Simulation summary

bare Ru(0001) versus methylated amorphous SiO2 (a model of SiOCH), with 2.8 Si-CH3 and 1.4 OH per nm², initial uptake of tricarbonyl(2,3-dimethylbutadiene)ruthenium after the inhibitor bis(dimethylamino)dimethylsilane (100 Pa; a layer with a one-molecule gap in each cell wherever it stays, which leaves SiOCH with none), precursor at 10 Pa / transition-state theory on rev-vdW-DF2//r2SCAN+rVV10 (no better than guessing on published processes) (remark: this method missed its lab check on sticking probabilities; first steps on ideal surfaces, not a film's selectivity; one patch of a glass that a learned potential made; the limits are for a further step that takes 1 s or no time; the slab may have a lower form; this approach missed its lab check on selectivity; uptake on Ru(0001) may be too high; uptake on SiOCH may be too low) / lower limit of log_10[R_uptake(Ru(0001))/R_uptake(SiOCH)] at 250 °C 12.6 / lower limit of log_10[R_uptake(Ru(0001))/R_uptake(SiOCH)] at 350 °C 11.6 / upper bound on log10 of the uptake-rate ratio, Ru(0001) to SiOCH, at 250 °C 15.0 / upper bound on log10 of the uptake-rate ratio, Ru(0001) to SiOCH, at 350 °C 14.0